Simulation summary

r2SCAN gives interstitial H next to a Mg atom occupying a Si lattice site (Hᵢ–Mg_Si) in quartz (silica) [P3₂21, #154] (net magnetization 0 μB (q = +1), 1 μB (q = 0), metastable geometry for q = +1) (remark: it has rearranged away from the named sites; one vibration describes it poorly; from an extrapolated curve; such values missed their lab check) a HR factor, q = +1, starting at the q = 0 geometry of 43.

HISS predicts that interstitial H next to a P atom occupying a Si lattice site (Hᵢ–P_Si) in 4H-silicon carbide (at the h site of Si, total magnetic moment 0 μ_B for q = +2 and 1 μ_B for q = +1, metastable configuration for q = +2) (remark: one charge is never the lowest (negative U); the pair isn't bound at some charges; one vibration describes it poorly; such values missed their lab check) has a HR factor, q = +2, starting at the q = +1 geometry of 13, an effective phonon energy ħΩ in charge state +2, along the +2/+1 configuration coordinate of 122 meV, an effective phonon energy ħΩ in charge state +1, along the +2/+1 configuration coordinate of 114 meV and an emission bandwidth at 0 K for hole capture by a center of charge +1 of 0.26 eV.

DD-r2SCAN predicts that C on Si's site next to interstitial H in beta-Si3N4 [P63/m] (net spin 0 μB at charge +1 and 1 μB at charge 0) (remark: one charge is never the lowest (negative U); one vibration describes it poorly; such values missed their lab check) has a HR factor, q = +1, starting at the q = 0 geometry of 11, an effective phonon energy ħΩ in charge state +1, along the +1/0 configuration coordinate of 120 meV, a HR factor, q = 0, starting at the q = +1 geometry of 8.8, an effective phonon energy ħΩ in charge state 0, along the +1/0 configuration coordinate of 121 meV, a spectral width of the emission at T = 0 K (e⁻ capture, initial q = +1) of 0.53 eV and an emission bandwidth at 0 K for hole capture by a center of charge 0 of 0.65 eV.

DD-r2SCAN gives a Sn atom occupying an Al lattice site (SnAl) in wurtzite aluminum nitride [P6₃mc, #186] (spin magnetic moments of 1 and 0 μB in charge states 0 and -1, respectively) (remark: one charge is never the lowest (negative U); one vibration describes it poorly; such values missed their lab check) a HR factor, q = 0, starting at the q = -1 geometry of 33, an effective phonon energy ħΩ in charge state 0, along the 0/-1 configuration coordinate of 36 meV, a HR factor, q = -1, starting at the q = 0 geometry of 27, an effective phonon energy ħΩ in charge state -1, along the 0/-1 configuration coordinate of 50 meV and an emission bandwidth at 0 K for hole capture by a center of charge -1 of 0.51 eV.

r2SCAN gives interstitial Au (Auᵢ) in monoclinic hafnium oxide (spin magnetic moments of 1 and 0 μB in charge states 0 and -1, respectively) (remark: one charge is never the lowest (negative U); one vibration describes it poorly; such values missed their lab check) a HR factor, q = 0, starting at the q = -1 geometry of 63, an effective phonon energy ħΩ in charge state 0, along the 0/-1 configuration coordinate of 20 meV, a HR factor, q = -1, starting at the q = 0 geometry of 48, an effective phonon energy ħΩ in charge state -1, along the 0/-1 configuration coordinate of 19 meV and a spectral width of the emission at T = 0 K (e⁻ capture, initial q = 0) of 0.38 eV.

DD-r2SCAN gives Rh on Zr's site in monoclinic ZrO2 [P21/c] (net spin 1 μB at charge -4 and 0 μB at charge -5, in a metastable form at charge -5) (remark: one charge is never the lowest (negative U); it has rearranged away from the named sites; a lower electronic state was found; one vibration describes it poorly; such values missed their lab check) a HR factor, q = -4, starting at the q = -5 geometry of 74, an effective phonon energy ħΩ in charge state -4, along the -4/-5 configuration coordinate of 16 meV, a HR factor, q = -5, starting at the q = -4 geometry of 80 and an effective phonon energy ħΩ in charge state -5, along the -4/-5 configuration coordinate of 20 meV.

HSE06 gives a Si vacancy defect (VSi) in disilicon dinitride oxide (Si₂N₂O) [Cmc2₁, #36] (net magnetization 0 μB (q = -2), 1 μB (q = -3), metastable geometry for q = -2) (remark: a lower electronic state was found; one vibration describes it poorly; such values missed their lab check) a HR factor, q = -2, starting at the q = -3 geometry of 35, an effective phonon energy ħΩ in charge state -2, along the -2/-3 configuration coordinate of 54 meV, a HR factor, q = -3, starting at the q = -2 geometry of 160 and an effective phonon energy ħΩ in charge state -3, along the -2/-3 configuration coordinate of 22 meV.

HSE06 gives an Os atom occupying an Al lattice site (OsAl) in alpha-alumina [R-3c, #167] (spin magnetic moments of 1 and 0 μB in charge states -2 and -3, respectively) (remark: one charge is never the lowest (negative U); one vibration describes it poorly; from an extrapolated curve; such values missed their lab check) a HR factor, q = -3, starting at the q = -2 geometry of 55.

HISS predicts that As on N's site next to a vacancy of Ga in wurtzite GaN [P63mc] (net spin 1 μB at charge 0 and 0 μB at charge -1) (remark: the same atoms are lower as another defect; it has rearranged away from the named sites; one vibration describes it poorly; one charge is never the lowest (negative U); such values missed their lab check) has a HR factor, q = 0, starting at the q = -1 geometry of 51, an effective phonon energy ħΩ in charge state 0, along the 0/-1 configuration coordinate of 29 meV, a HR factor, q = -1, starting at the q = 0 geometry of 58, an effective phonon energy ħΩ in charge state -1, along the 0/-1 configuration coordinate of 22 meV and an emission bandwidth at 0 K for hole capture by a center of charge -1 of 0.30 eV.

DD-r2SCAN gives a Si interstitial (Siᵢ) in zincblende GeSi [F-43m, #216] (ordered compound, not a random alloy, M_tot(q = +1) = 1 μB, M_tot(q = 0) = 0 μB) (remark: one charge is never the lowest (negative U); one vibration describes it poorly; such values missed their lab check) a HR factor, q = +1, starting at the q = 0 geometry of 28, an effective phonon energy ħΩ in charge state +1, along the +1/0 configuration coordinate of 10 meV, a HR factor, q = 0, starting at the q = +1 geometry of 27, an effective phonon energy ħΩ in charge state 0, along the +1/0 configuration coordinate of 15 meV and a spectral width of the emission at T = 0 K (e⁻ capture, initial q = +1) of 0.12 eV.

r2SCAN predicts that interstitial Cu next to a substitutional C atom (Cuᵢ–C_Si) in diamond cubic silicon (net magnetization 1 μB (q = 0), 0 μB (q = -1), metastable geometry for q = 0) (remark: one charge is never the lowest (negative U); the pair isn't bound at some charges; one vibration describes it poorly; such values missed their lab check) has a HR factor, q = 0, starting at the q = -1 geometry of 38, an effective phonon energy ħΩ in charge state 0, along the 0/-1 configuration coordinate of 10 meV, a HR factor, q = -1, starting at the q = 0 geometry of 23, an effective phonon energy ħΩ in charge state -1, along the 0/-1 configuration coordinate of 13 meV and an emission bandwidth at 0 K for hole capture by a center of charge -1 of 0.06 eV.

HISS predicts that a Se atom occupying an O lattice site (SeO) in IGZO (InGaZnO₄) [P2/m, #10] (ordered-cation model, O site with local environment Ga×2, Zn×2, mean 2.03 Å, N↑ − N↓ equivalent to 0 μB at q = +2 and 1 μB at q = +1) (remark: one charge is never the lowest (negative U); one vibration describes it poorly; from an extrapolated curve; such values missed their lab check) has a HR factor, q = +1, starting at the q = +2 geometry of 130.